First-principles data

ferroelectric orthorhombic hafnium oxide, Lu replacing Hf, charge 0, spin 1/2, about C1 symmetry, nucleus: O with 3 Hf at 2.05 to 2.15 Å, 2.72 Å from the atom with the most spin; DFT-HSE06 (remark: a lower, rearranged state exists; the defect's images may have set the spin's place; the electron may be partly the host's own); principal ¹⁷O hyperfine value (smallest in size) 0.90 MHz; principal ¹⁷O hyperfine value (middle in size) 1.09 MHz; principal ¹⁷O hyperfine value (largest in size) -16.5 MHz; core-polarization part of the isotropic ¹⁷O hyperfine coupling 4.83 MHz